DFT results

crystal & case & theory & length of the broken N–N bond at the product geometry [Å] & Mayer bond order of the broken N–N bond in the product & shorter new Ir-N bond length in the product [Å] & MBO(Ir-N), shorter new bond, product & equilibrium Ir-N distance of the longer new bond in the product [Å] & MBO(Ir-N), longer new bond, product \\
\hline
gas-phase oxidative addition Ir(hfac)(CO) + N2H4 → Ir(hfac)(NH2)2(CO) & hfac: hexafluoroacetylacetonate & ωB97X-D3(BJ) & 3.45 & 0.08 & 1.90 & 1.23 & 2.01 & 0.94 \\